InCoRhHf [#119] by PBEsol+DMFT => max. long-lived d moment (PM state) 0.655 μB, maximum short-time (τ = 0) d-shell moment 1.508 μB
LiSnS2 [R-3m], (10-10) surface, 6.5 Å film by hybrid DFT (HSE06) => theoretical VBM–CBM gap 0.0 eV
AlNb4C2As [#187] by DFT-PBEsol => enthalpy of formation -0.7 eV per atom
La2BaO4 [#63], P_O center (next to 2 Ba and 2 La), dopant: P, 6.25% by DFT (r2SCAN) => theoretical largest gap near E_F 0.997 eV, theoretical energy of the lowest unoccupied state relative to the highest occupied state 0.609 eV
Sc6AsS5 [#12] by HISS => atomic volume 18 Å^3/atom
PtIr [#129], neutral V_Pt center, 32-atom cell, Pt-rich growth conditions by hybrid DFT (HSE06) (remark: doubtful: it includes the strain energy of another functional's geometry) => formation energy 1.5 eV
Ti5WRu6 [Immm], (001) surface, 12.9 Å film by DFT (r2SCAN) => electron work function 4.6 eV
GaInAg2Te4 [#121], (100) facet, 9.4 Å thick layer by WC => ionization energy 4.6 eV
Hf2TiN2 [C2/m], (001) surface, 22.5 Å film by r2SCAN+SOC => electron work function 3.2 eV
WNbS3Se [#11] by r2SCAN+D3(BJ) => average interlayer spacing 6.207 Å
Hf4SSe7 [#156], neutral V_Se center (site 4 of 7), 36 atoms per supercell, pure elements as reference by rev-vdW-DF2 (remark: doubtful) => formation energy 3.6 eV
Y5ScN6 [C2/m] by PET-MAD-S 1.6 (machine-learned potential) => enthalpy of formation -2.0 eV per atom
Au6SrGe [#166], (10-10) facet, 9.9 Å thick layer by HISS => near-Fermi-level density of states (DOS, window half-width ≈ 0.2 eV) 0.250 states/eV per atom
La2PdAl2 [C2/m], (001) surface, 9.2 Å film by HISS (remark: doubtful: the cells may differ in a second way, such as a distortion that only some of them made, so their differences needn't come from the stated change) => electron work function 2.9 eV
Al3In2P4Sb [#8], neutral H_i center, 30 atoms per supercell, pure elements as reference by DFT (r2SCAN) => formation energy 2.0 eV
YHBrI [#186], nanosheet, 4 layers thick by HSE06+D3 => theoretical VBM–CBM gap 3.8 eV